Crystal  System  Theory  Remark  Result
the reaction SiH3OC(CH3)(CHC(CH3)(O))* → acac* + SiH3* on Mo(111)  acac: acetylacetonate  harmonic transition-state theory on optB88-vdW//rev-vdW-DF2  the same calculation in rev-vdW-DF2 missed its lab check on barriers; a lower, chelated state may have been missed; it probably has a faster way to split; only an estimate, as no saddle converged  base-10 logarithm of the forward reaction rate constant in s⁻¹ at 200 °C 11.9; base-10 logarithm of the forward reaction rate constant in s⁻¹ at 300 °C 12.1; base-10 logarithm of the forward reaction rate constant in s⁻¹ at 400 °C 12.1
the reaction RuF* → Ru* + F* on Ru(0001)  -  harmonic transition-state theory on rev-vdW-DF2  this method missed its lab check on barriers  base-10 logarithm of the forward reaction rate constant in s⁻¹ at 200 °C 1.0; base-10 logarithm of the forward reaction rate constant in s⁻¹ at 300 °C 3.1; base-10 logarithm of the forward reaction rate constant in s⁻¹ at 400 °C 4.5; log10 of the reverse reaction rate per site in s⁻¹ at unit coverages and 300 °C 9.3